Computed values

Compound & Symmetry & Case & Theory & Remark & Result \\
\hline
OH on an outer site of N in free-standing monolayer MoSi2N4 & - & - & r2SCAN+rVV10 & not checked against measurements & formation energy when neutral (from O2 gas, H2 gas and N2 gas) 0.02 eV \\
the fifth transition state in the aqueous cleavage of the Si-N bond of Si(NH2)2(OH)-NHSiH3 (a cluster model of silicon nitride) by water (helped by H2SO4) & - & 3 further explicit waters, etchant at 1 mol/L, its parts already together, associative path; at this point: Si-N breaks & ωB97M-V/SMD//B3LYP-D4 & - & Si–N(leaving group) Wiberg bond index 0.04; q$_{IAO}$(central Si) 1.88 e; partial charge on the leaving nitrogen from intrinsic atomic orbital analysis -1.02 e \\
polar orthorhombic (Pca21) HfO2 with V on 6.25% of the cation sites and N on 3.12% of the anion sites & - & stress-free, one quasi-random Hf30V2O62N2 cell, single domain, axis 1 the long one and 3 along the polarization as counted from fluorite & PBEsol & not checked against measurements & d33 piezoelectric coefficient -2.3 pm/V; d31 piezoelectric coefficient -8.5 pm/V; d32 piezoelectric coefficient -2.7 pm/V; d15 piezoelectric coefficient -8.4 pm/V; d24 piezoelectric coefficient 6.3 pm/V; d33,f (clamped film, along c) -5.02 pm/V \\
gas-phase dissociation nOctSH⁺ → CH3CH2CH2CH2CH2CH2CH2⁺ (rearranged) + CH2SH & - & parent molecule: 1-octanethiol & ωB97M-V//ωB97X-D3(BJ) & not checked against measurements & energy of dissociation at 0 K 1.58 eV \\
oxygen vacancy in amorphous mixed In–Ga oxide, metal ratio In:Ga = 1:5 & - & per-site values, averaged & DD-PBE0 & a learned potential made the glass; may be too deep; leaves out levels buried in the valence band, so may be too shallow & filled Kohn-Sham defect level relative to the conduction band minimum, charge 0 -3.06 eV \\
amorphous phase of In-Ga-Zn-O with 1:2:1 cation stoichiometry & - & Ga atom (neighbours O at 1.81, 1.84 and 1.85 Å; H at 1.74 Å; nearest metal In at 3.04 Å; 1.74 Å from the defect) at an O vacancy holding one H (charge +1; as H on metal; the missing O was bonded to 1 In and 2 Ga; nearest metals Ga at 1.9 Å, In at 2.0 Å, Ga at 2.9 Å, In at 3.1 Å and Zn at 3.3 Å) & r2SCAN & not checked against measurements; a learned potential made the glass; includes a lasting rearrangement of the glass; without the cell's charged background, about 0.2 eV higher per unit of positive charge; with the core hole its sign may differ & initial-state chemical shift of the Ga 1s binding energy from its mean in the defect-free film 0.39 eV; initial-state Ga 1s core-level binding energy shift relative to the same atom in the defect-free structure 0.39 eV \\
Nb$_{4}$N$_{3}$ & I4/mmm & - & r2SCAN & - & E$_{form}$ -1.13 eV atom⁻¹ \\
a-Al$_{2}$O$_{3}$ (7.2 OH/nm²) & - & reaction O-H* + MoCp2H2 → O-MoH2(C5H5)* + CpH (MoCp2H2 = bis(cyclopentadienyl)dihydridomolybdenum) at a full inhibitor layer of acetic acid (bound by AcOH + OH* → C2H3O2* + H2O; 5.4 per nm²), supercell area of 1.11 nm² & r2SCAN+rVV10 & not checked against measurements; one patch of a glass that a learned potential made; the reference layer relaxed to a lower form; the slab has a lower form & apparent activation energy relative to the separated reactants 3.57 eV; energy barrier with respect to the adsorbed state 4.21 eV; shift of the transition-state energy by the inhibitor, inhibited less uninhibited surface, each at its best site 2.96 eV; reaction energy before product desorption, relative to the separated reactants 2.26 eV; energy of the separated products relative to the separated reactants 2.92 eV \\
the reaction hfac* + HCOOH* → Hhfac* + HCOO* on Ru(0001) & - & Hhfac: hexafluoroacetylacetone (enol), hfac: hexafluoroacetylacetonate & harmonic transition-state theory on RPBE//rev-vdW-DF2 & a lower minimum lies just before the saddle & common logarithm of the rate constant of the forward reaction in s⁻¹ per site, at 200 °C and unit coverages 10.2; common logarithm of the rate constant of the forward reaction in s⁻¹ per site, at 300 °C and unit coverages 10.6; common logarithm of the rate constant of the forward reaction in s⁻¹ per site, at 400 °C and unit coverages 10.8 \\
monoclinic (P21/c) HfO2 with Ca on 3.12% of the cation sites and compensating vacancies on 1.56% of the O sites & - & clamped to the polar phase's (001) plane at -1% biaxial strain, in its own lowest orientation, one quasi-random Hf31CaO63 cell & LDA & not checked against measurements & pseudocubic short-axis length 4.931 Å; intermediate pseudocubic lattice parameter 5.133 Å; maximum pseudocubic lattice parameter 5.268 Å \\
a-InGaZnO$_{4}$ at a low density of 5.24 g/cm³ & - & In atom (bonded to 5 O and 1 H; to 6 O without the defect; 2.19 Å from the defect) at an O vacancy holding one H (charge +1; as H on metal; the missing O was bonded to 2 In and 2 Zn; nearest metals In at 2.0 Å, Zn at 2.2 Å, In at 2.2 Å, Zn at 2.3 Å and Ga at 3.4 Å) & HSE06 on r2SCAN geometries & such values missed their lab check, which had only other elements; a learned potential made the glass; the sign means little, as η is near 1 & ¹¹⁵In NMR quadrupolar coupling parameter C_Q 262 MHz \\
alpha-quartz SiO2 & P3221 & interstitial Fe, charge +1, spin 3/2, about C2 symmetry, nucleus: Si with 4 O at 1.60 to 1.65 Å, 3.25 Å from the atom with the most spin, mean of 2 alike & PBEsol on HSE06 geometries & the isotropic part lacks core polarization & ²⁹Si isotropic hf coupling (A$_{xx}$ + A$_{yy}$ + A$_{zz}$)/3 -0.75 MHz; ²⁹Si anisotropic hyperfine parameter b (with A∥ = a + 2b) -0.43 MHz \\